formula & case & functional & remark & result \\
\hline
amorphous ternary oxide containing indium and gallium in a mole ratio of 1 to 2 & O atom (bonded to 3 Ga; 3.00 Å from the defect) at an O vacancy holding one H (charge +1; as H on metal; the missing O was bonded to 1 In and 2 Ga; nearest metals Ga at 1.9 Å, In at 2.3 Å, Ga at 2.5 Å, Ga at 2.8 Å and Ga at 3.5 Å) & r2SCAN & such values missed their lab check; a learned potential made the glass & quadrupole coupling C_Q of ¹⁷O 5.81 MHz; field-gradient asymmetry η 0.20 \\
amorphous In-Zn oxide (In:Zn = 1:3) & O atom (bonded to 3 In and 1 Zn; 2.88 Å from the defect) at an O vacancy holding one H (charge -1; as H on metal; the missing O was bonded to 2 In and 2 Zn; nearest metals Zn at 1.9 Å, In at 1.9 Å, Zn at 2.1 Å, In at 2.4 Å and Zn at 2.7 Å) & HSE06 on r²SCAN geometries & such values missed their lab check; a learned potential made the glass; it may ionize in a larger cell; metals trap two of the electrons, and in HSE06 such forms are almost never as stable as charge +1; the sign means little, as η is near 1 & quadrupole coupling C_Q of ¹⁷O 3.36 MHz \\